DFT results

* barium strontium aluminum fluoride BaSrAl2F10 (No. 5): EV93 me* 0.57 m_0
* Pb2SnHf3O9 (P4/mmm): DFT (LDA) (remark: doubtful) me* 0.26 m_0
* C15H7Cl2N4O2 (P21/c): r2SCAN+D3(BJ) me* 1.03 m_0
* yttrium scandium rhodium telluride YScRh2Te2 (No. 115): DFT (LDA) me* 0.33 m_0